mBJ predicts that AlCl6CsPb (space group P312, no. 149) has a calculated band gap of 5.37 eV. r²SCAN predicts that Ba2HfS4 (space group I4/mmm, no. 139) has an onset of strong absorption (10 per μm) of 2.516 eV, a reflectance at 589 nm of 23.85 %, a refractive index at 589 nm of 2.907, an extinction coefficient at 589 nm of 0.073, a refractive index at 193 nm of 2.154 and an extinction coefficient at 193 nm of 1.378. HSE predicts that CrW4 (space group I4/m, no. 87) has a calculated band gap of 0.00 eV. GGA-PBEsol gives SrZrO2Se (space group P4mm) (remark: without LO-TO splitting) a top optical phonon of 483 cm⁻¹.